DFT results

C4H8ClF2NO2 (space group P21/c) was studied in r2SCAN+rVV10 shifted to the HSE06 gap, where its refractive index at 589 nm (at 42° from a) equals 1.54, its refractive index at 589 nm (at 35° from c) equals 1.63 and its refractive index at 589 nm (along b) equals 1.64. ThP (thorium monophosphide) (space group Fm-3m) was studied in r²SCAN, where its unscreened plasma energy of free electrons equals 5.63 eV, its lowest plasmon equals 5.68 eV, its sunlight absorbed by an opaque piece equals 49 %, its daylight through a 10 nm film equals 69 % and its mean interband ε2 from 800 to 2500 nm equals 5.9. Within r2SCAN+rVV10, PdNb₂S₆ (space group C2/m) is found to have a bulk over shear modulus of 1.74, a longitudinal sound speed of 4.23 km/s, a transverse sound speed of 2.41 km/s, a mean sound speed of 2.68 km/s, a Debye temperature of 296 K and a minimum lattice thermal conductivity of 0.70 W/(m K). Within r²SCAN, La6Au2In (space group Immm) is found to have a states at the Fermi level of 1.24 per eV per atom.